Computed values

Formula, Case, Theory, E_vac − E_VBM [eV]
ordoñezite (zinc antimonate), "(100) surface, 4.7 Å thin film", rev-vdW-DF2, 8.12